Compound  Space group  Case  Functional  Remark  Result  experiment
HfO4V  Cmmm  (010) surface, 6.7 Å slab  revPBE  doubtful  magnetic moment 0.17 μB per atom  -
ordered Ta0.5Nb0.5N  P-3m1  (10-10) surface, 7.5 Å slab  GGA-PBEsol  -  density of states within about 0.2 eV of the Fermi level 0.455 states/eV per atom  -
CN2NbW2  P3m1  Ta atom occupying a Nb lattice site (Ta_Nb), 1 in every 4 substituted  GGA-PBE  -  substitution energy 0.06 eV  -
Ga4AlAs5  R3m  neutral Al-on-Ga antisite (site 3 of 4), 40-atom cell  PBEsol0  -  computed widest gap near the Fermi level 2.092 eV; computed gap between filled and empty levels 2.092 eV  Al0.2Ga0.8As (alloy, F-43m): band gap 1.76 eV (film, low temperature, -400 mV bias, photocurrent onset)
ordered SnS1.5Se0.5  C2/m  2D form, 1 ML  TPSS  -  computed smallest direct gap 1.146 eV  -
H2Lu  -  (111) thin film, thickness ≈ 14 Å  GGA-PBEsol  -  density of states within about 0.2 eV of the Fermi level 0.163 states/eV per atom  -
AuO2  I41/amd  -  GGA-PBEsol  -  lattice constant a 4.157 Å; lattice constant c 9.479 Å; density 9.285 g/cm³; mean distance to the nearest neighbour 2.006 Å; shortest distance between two atoms 2.006 Å  -
CaMnSn  P4/nmm  (100) surface, 4.4 Å slab  GGA-PBEsol  not the ground state  magnetic moment 1.30 μB per atom  -
Mn  Fm-3m  (111) surface, 14.0 Å slab  GGA-PBEsol  doubtful  mean distance to the nearest neighbour 2.386 Å; distance between the film's outermost nuclei 11.84 Å; shortest distance between two atoms 2.350 Å  -
ordered Ga1.5Al0.5NP  Cm  (010) surface, 7.0 Å slab  DFT-LDA  doubtful: it includes the strain energy of another functional's geometry  surface energy 1.03 J/m²  -
GeRh  Pnma  (100) surface, 11.3 Å slab  MACE-MPA-0 (machine-learned potential)  -  surface energy 1.64 J/m²  -
BiGeSbSe4  R3m  Ti atom occupying a Bi lattice site (Ti_Bi), 1 in every 4 substituted  rev-vdW-DF2  -  net spin moment of the cell 0.979 μB; largest spin moment on one atom 0.679 μB  -